r2SCAN+rVV10 shifted to the HSE06 gap run on K2TiBr4Cl2 in C2/m finished: refractive index at 589 nm (at 22° from a) = 2.09, refractive index at 589 nm (at 16° from c) = 2.18, refractive index at 589 nm (along b) = 2.21
r2SCAN shifted to the HSE06 gap run on Ra2AmSbO6 in R-3m finished: refractive index at 589 nm (across c) = 2.02, refractive index at 589 nm (along c) = 2.08
r2SCAN shifted to the HSE06 gap run on La2SiO4(CO3) in P-1 finished: refractive index at 589 nm (at 16° from c) = 1.76, refractive index at 589 nm (at 34° from b) = 1.84, refractive index at 589 nm (at 45° from a) = 1.85
r2SCAN shifted to the HSE06 gap run on FrHgF4 in C2/c finished: refractive index at 589 nm (at 3° from c) = 1.84, refractive index at 589 nm (along b) = 1.84, refractive index at 589 nm (nearly perpendicular to the bc plane) = 2.54
r2SCAN+rVV10 shifted to the HSE06 gap run on Na2LaBiTe4 in P2/m finished: refractive index at 589 nm (nearly perpendicular to the ab plane) = 3.44, refractive index at 589 nm (at 5° from a) = 3.78, refractive index at 589 nm (along b) = 4.01
r2SCAN shifted to the HSE06 gap run on NASICON-type RbZr2(PO4)3 finished: refractive index at 589 nm (across c) = 1.67, refractive index at 589 nm (along c) = 1.70
r2SCAN+rVV10 shifted to the HSE06 gap run on Rb2K2ZnSb2 in R-3m finished: refractive index at 589 nm (across c) = 2.53, refractive index at 589 nm (along c) = 3.57
r2SCAN+rVV10 shifted to the HSE06 gap run on C12H25NO13 in P1 finished: refractive index at 589 nm (at 28° from c) = 1.57, refractive index at 589 nm (at 34° from b) = 1.59, refractive index at 589 nm (along a) = 1.61
r2SCAN shifted to the HSE06 gap run on Gd2VO4(AsO4) in I-4m2 finished: refractive index at 589 nm (across c) = 1.92, refractive index at 589 nm (along c) = 2.06
r2SCAN+U shifted to the HSE06 gap run on Rb2WF6 in P-3m1 finished: refractive index at 589 nm (across c) = 1.58, refractive index at 589 nm (along c) = 1.55
r2SCAN+rVV10 shifted to the HSE06 gap run on Rb4SiTe4 in P4_2/nmc finished: refractive index at 589 nm (across c) = 2.25, refractive index at 589 nm (along c) = 2.21
r2SCAN+rVV10 shifted to the HSE06 gap run on KAgYBr5 in C2/c finished: refractive index at 589 nm (at 35° from a) = 1.85, refractive index at 589 nm (at 53° from c) = 1.89, refractive index at 589 nm (along b) = 1.89
r2SCAN+rVV10 shifted to the HSE06 gap run on Tl2LaNpS4 in P2/m finished: refractive index at 589 nm (at 8° from c) = 2.72, refractive index at 589 nm (along b) = 2.85, refractive index at 589 nm (nearly perpendicular to the bc plane) = 2.98
r2SCAN shifted to the HSE06 gap run on In2O3 in Pbca finished: refractive index at 589 nm (along a) = 2.12, refractive index at 589 nm (along b) = 2.10, refractive index at 589 nm (along c) = 2.11 [lab value: In2O3 (Ia-3): refractive index = 1.95 (at 1250 nm); In2O3 (cubic, Tl2O3 type, Ia-3): refractive index = 2.08 (at 589.3 nm)]
r2SCAN+rVV10 shifted to the HSE06 gap run on SiH2SeS in P1 finished: refractive index at 589 nm (at 29° from c) = 2.13, refractive index at 589 nm (at 13° from a) = 2.17, refractive index at 589 nm (at 5° from b) = 2.29
r2SCAN shifted to the HSE06 gap run on CaHfN2 in R-3m finished: refractive index at 589 nm (across c) = 3.13, refractive index at 589 nm (along c) = 2.97
r2SCAN+U shifted to the HSE06 gap run on Ba3FeF9 in Pnma finished: refractive index at 589 nm (along a) = 1.55, refractive index at 589 nm (along b) = 1.54, refractive index at 589 nm (along c) = 1.55
r2SCAN shifted to the HSE06 gap run on InPa(BO3)2 in C2/c finished: refractive index at 589 nm (at 15° from c) = 2.07, refractive index at 589 nm (along b) = 2.14, refractive index at 589 nm (at 35° from a) = 2.21
r2SCAN shifted to the HSE06 gap run on MgSnP2O7 in P-1 finished: refractive index at 589 nm (at 38° from c) = 1.81, refractive index at 589 nm (at 37° from a) = 1.83, refractive index at 589 nm (at 37° from b) = 1.91
r2SCAN+rVV10 shifted to the HSE06 gap run on C6H16Cl6HfN2S2 in P2_1/c finished: refractive index at 589 nm (at 30° from c) = 1.69, refractive index at 589 nm (along b) = 1.81, refractive index at 589 nm (at 50° from a) = 1.87
r2SCAN+rVV10 shifted to the HSE06 gap run on Mg3Sb2 in Fdd2 finished: refractive index at 589 nm (along a) = 4.48, refractive index at 589 nm (along b) = 4.18, refractive index at 589 nm (along c) = 3.81
r2SCAN shifted to the HSE06 gap + spin-orbit coupling run on tetragonal SrBi2Ta2O9 finished: refractive index at 589 nm (across c) = 2.38, refractive index at 589 nm (along c) = 2.31 [lab value: SrBi2Ta2O9 (Cmc21): refractive index = 2.25 (film, at 1064 nm)]
r2SCAN shifted to the HSE06 gap run on SrCa4Co2N4 in P4/ncc finished: refractive index at 589 nm (across c) = 3.14, refractive index at 589 nm (along c) = 2.90
r2SCAN+rVV10 shifted to the HSE06 gap run on Na3TlCl4 in Pmmm finished: refractive index at 589 nm (along a) = 1.78, refractive index at 589 nm (along b) = 1.86, refractive index at 589 nm (along c) = 1.80